Computed values

crystal, space group, case, theory, remark, result
monoclinic ZrO2, P21/c, manganese at an interstitial site, DD-RSH-CAM, a lower state may be missing; less sure for a partly filled d or f shell; a charge may not be stable; this method missed its lab check, transition level below conduction band (-1/-3) 0.15 eV
(001)-oriented monoclinic HfO2 after surface hydroxylation (7.6 × 10¹⁴ OH/cm² in bridging sites), -, "surface Hf atom (bonded to 6 O, and to 2 F of the adsorbate; 1.3 Å below the adsorbate-free surface's top heavy atom) beside reacted XeF2 (split into Xe (with no bond to the surface) and 2 × F (on Hf)), coverage 0.95 per nm²", r²SCAN+rVV10, other products may be lower, shortest bond length Hf-O 2.04 Å; longest bond length Hf-O 2.38 Å; shortest bond length Hf-F (to the adsorbate) 2.02 Å; longest bond length Hf-F (to the adsorbate) 2.16 Å